compound; symmetry; case; method; remark; result
cadmium selenide (CdSe); P63mc; wurtzite structure, in tension along [0001], other stresses relaxed; DFT-r2SCAN; on a k-mesh that may miss the band edges; "calculated bandgap under a tensile strain of 0% 1.09 eV; calculated bandgap under a tensile strain of 1% 1.06 eV; calculated bandgap under a tensile strain of 2.5% 0.99 eV; calculated bandgap under a tensile strain of 5% 0.88 eV; calculated bandgap under a tensile strain of 7.5% 0.75 eV; calculated bandgap under a tensile strain of 10% 0.61 eV"
lithium fluoride (LiF); Fm-3m; cleavage on the (111) plane, cut between atomic planes 1.15 Å apart, with Li outermost on one side and F on the other; DFT-r2SCAN; on a k-mesh that may miss the band edges; "calculated energy gap Eg with the separation across the cleavage plane rigidly increased by 1.1 Å 3.38 eV; calculated energy gap Eg with the separation across the cleavage plane rigidly increased by 1.4 Å 1.64 eV; calculated energy gap Eg with the separation across the cleavage plane rigidly increased by 1.9 Å 0.00 eV; calculated energy gap Eg with the separation across the cleavage plane rigidly increased by 2.6 Å 0.00 eV; calculated energy gap Eg with the separation across the cleavage plane rigidly increased by 3.6 Å 0.00 eV"
indium arsenide (InAs); F-43m; under a constant hydrostatic pressure of 4 GPa, in shear on (111) along [11-2], other stresses relaxed, stress and strain counted from the hydrostatic state; HSE06 on r2SCAN geometries; on a coarse k-mesh that may miss the band edges; band-gap energy at the highest point of the r2SCAN stress–strain curve 0.22 eV
Ga2O3; C2/m; β-gallia-type structure, axes b < c < a, β = 104°, in uniaxial strain normal to (010), lateral lattice held; DFT-r2SCAN; "on a k-mesh that may miss the band edges; past the first instability in r2SCAN"; "calculated bandgap under a tensile strain of 9% 2.06 eV; calculated bandgap under a tensile strain of 12% 1.76 eV; calculated bandgap under a tensile strain of 15% 1.49 eV; calculated bandgap under a tensile strain of 18% 1.26 eV; calculated bandgap under a tensile strain of 21% 1.06 eV; calculated bandgap under a tensile strain of 24% 0.90 eV"
beryllium selenide (BeSe); F-43m; in shear on (111) along [-1-12], other stresses relaxed; DFT-r2SCAN; on a k-mesh that may miss the band edges; "calculated band-gap energy under 0% shear deformation 3.13 eV; calculated band-gap energy under 1.4% shear deformation 3.06 eV; calculated band-gap energy under 3.5% shear deformation 2.96 eV; calculated band-gap energy under 7% shear deformation 2.78 eV; calculated band-gap energy under 10.5% shear deformation 2.59 eV; calculated band-gap energy under 14% shear deformation 2.39 eV"
beryllium oxide (BeO); P63mc; wurtzite structure, in tension along [0001], other stresses relaxed; DFT-r2SCAN; on a k-mesh that may miss the band edges; "calculated bandgap under a tensile strain of 0% 8.53 eV; calculated bandgap under a tensile strain of 1% 8.46 eV; calculated bandgap under a tensile strain of 2.5% 8.27 eV; calculated bandgap under a tensile strain of 5% 7.92 eV; calculated bandgap under a tensile strain of 7.5% 7.56 eV; calculated bandgap under a tensile strain of 8.8% 7.40 eV"